Simulation summary

crystal & symmetry & method & maximum first-shell Co–neighbour separation r$_{max}$ [angstrom] \\
\hline
orthorhombic Al$_7$Co$_4$Ir & Pmmm & PBE & 2.741 \\